Calculated properties

| Compound | Symmetry | Theory | Result |
|---|---|---|---|
| LiTl3Se2 | C2/m, #12 | r²SCAN+rVV10 | average Bader charge of Li 0.88 e; average Bader charge of Tl 0.43 e; average Bader charge of Se -1.09 e |
| Ti6O11 | P-1, #2 | HSE06 hybrid DFT | maximum absolute site-projected moment within Ti spheres 0.67 μB |
| Tl3PbNi2F9 | P-3m1, #164 | r²SCAN+U | largest on-site spin moment (sphere-integrated) 1.73 μB |
| Sc3Te4 | Cmmm, #65 | r²SCAN+rVV10 | imaginary dielectric function ε2 (interband only) at 0.5 eV 0.75; imaginary dielectric function ε2 (interband only) at 0.75 eV 0.56; imaginary dielectric function ε2 (interband only) at 1 eV 1.5; imaginary dielectric function ε2 (interband only) at 1.25 eV 2.3; imaginary dielectric function ε2 (interband only) at 1.5 eV 3.9; imaginary dielectric function ε2 (interband only) at 2 eV 7.6 |
| CsPrCdTe3 | Cmcm, #63 | r²SCAN+rVV10 | mean Bader atomic volume of cesium 39.8 Å3; mean Bader atomic volume of praseodymium 22.0 Å3; mean Bader atomic volume of cadmium 22.8 Å3; mean Bader atomic volume of tellurium 49.2 Å3 |
| Pd2PtAu8 | C2/m | r2SCAN meta-GGA | lightness in the CIE L*a*b* color space 80; CIE a* 1; CIE 1976 b* coordinate 4; C*ab 4 |
| Zr3Zn11 | Immm, #71 | r2SCAN meta-GGA | plasma frequency 3.11 eV; root-mean-square Fermi velocity 3.50 ×10⁵ m/s; ρ·λ 19.7 ×10⁻¹⁶ Ω m²; plasma frequency along the direction where it is lowest 2.94 eV; Drude plasma energy (maximum over directions) 3.38 eV; electrical resistivity times electron mean free path (ρ·λ) for transport along the best axis 17.5 ×10⁻¹⁶ Ω m² |
| K3InF6 | Pn-3, #201 | r²SCAN shifted to the HSE06 gap | static refractive index n(0) 1.40; electronic part of the relative permittivity (εel) 1.95; index of refraction n for 589 nm light 1.40; constringence 92; lowest photon energy with direct absorption coefficient α_dir ≥ 1 μm⁻¹ 8.01 eV; calculated absorption onset relative to the band gap 0.41 eV |
| Eu2OCl3 | C2/m, #12 | r2SCAN meta-GGA | m(O) -0.09 μB |
| La3Ru2Au | P4/mmm, #123 | r2SCAN meta-GGA | stiffness coefficient c11 139 GPa; stiffness coefficient c12 46.0 GPa; stiffness coefficient c13 61.9 GPa; stiffness coefficient c33 135 GPa; stiffness coefficient c44 10.2 GPa; stiffness coefficient c66 8.3 GPa |
| Na2Co3Cl8 | R-3m | r²SCAN+U shifted to the HSE06 gap | RI at 589 nm (polarization ⊥ c) 1.78; refractive index nc at 589 nm 1.75 |
| TiPN3 | C2/c, #15 | r2SCAN meta-GGA | electron band mass 1.20 m_e |
| Fr2ZrSe3 | Cmcm, #63 | r²SCAN+rVV10 | Zr 4d orbital occupancy per atom 2.7; Se 4p orbital occupancy per atom 4.9; VBM-referenced center of mass of the occupied Se 4p partial DOS -1.59 eV |
| Sc5Mg2Co2 | Cmce | r2SCAN meta-GGA | average Bader charge of Sc 1.18 e; average Bader charge of Mg -0.75 e; average Bader charge of Co -2.20 e |
| Pd13Pt2 | P-1, #2 | r2SCAN meta-GGA | V/N 15 Å3/atom |
| La3SbN2 | Pmmn, #59 | r2SCAN meta-GGA | m*h,a 0.14 m_e; mh* (∥ c) 0.46 m_e; m*h,b 1.9 m_e |